DFT results

HSE06 run on θ-Al2O3 [C2/m], F on O's site next to N on O's site, in its lowest form at each charge (remark: the supercell may bias an open shell's anisotropy; its two charges lie on unlike sites or axes; not checked against measurements) finished: defect level E(+1/0) − E_v, hydrostatic strain with ΔV/V₀ = -1.5% = 1.852 eV, defect level E(+1/0) − E_v, hydrostatic strain with ΔV/V₀ = +1.5% = 1.845 eV, defect level E(+1/0) − E_v, (001) biaxial strain of -2% = 1.843 eV, defect level E(+1/0) − E_v, (001) biaxial strain of +2% = 1.903 eV, CTL (+1/0) referenced to the valence band edge at -1% strain, uniaxial loading along [100] = 1.854 eV, CTL (+1/0) referenced to the valence band edge at +1% strain, uniaxial loading along [100] = 1.844 eV
HSE06 run on monoclinic HfO₂ [P2₁/c], Mg on the Hf site, global-minimum configuration found for each charge state (remark: not checked against measurements) finished: defect level E(0/-2) − E_v, hydrostatic strain with ΔV/V₀ = -1.5% = 1.354 eV, defect level E(0/-2) − E_v, hydrostatic strain with ΔV/V₀ = +1.5% = 1.310 eV, defect level E(0/-2) − E_v, (001) biaxial strain of -2% = 1.451 eV, defect level E(0/-2) − E_v, (001) biaxial strain of +2% = 1.275 eV, CTL (0/-2) referenced to the valence band edge at -1% strain, uniaxial loading along [100] = 1.358 eV, CTL (0/-2) referenced to the valence band edge at +1% strain, uniaxial loading along [100] = 1.303 eV